Simulation summary

We ran LAK on r2SCAN geometries on a Zn atom (bonded to 4 O; 3.34 Å from the defect) at an O vacancy holding one H (charge -1; as H on metal; the missing O was bonded to 3 In and 1 Ga; nearest metals Ga at 2.0 Å, In at 2.2 Å, In at 2.3 Å, In at 2.7 Å and In at 3.0 Å) in low-density amorphous structure of InGaZnO₄ at 5.53 grams per cubic centimetre (remark: such values missed their lab check; a learned potential made the glass; metals trap two of the electrons, and in HSE06 such forms are almost never as stable as charge +1) and found that its zinc-67 quadrupolar coupling C_Q is 16.9 MHz.